Calculated properties

compound; case; method; ΔE_sub [eV]
cubic Laves phase YbCo₂; Ni substituting for Co, 1 in 16; MACE-MPA-0 (machine-learned potential); -0.58